First-principles data

NdMg2Cu9 (P6_3/mmc)
functional: r2SCAN
magnesium electric field gradient (Vzz): -0.02 ×10²¹ V/m²

C9H8MnO8 (P-1)
functional: r²SCAN+rVV10
C45: -3.5 GPa
C46: 0.3 GPa
C56: 1.7 GPa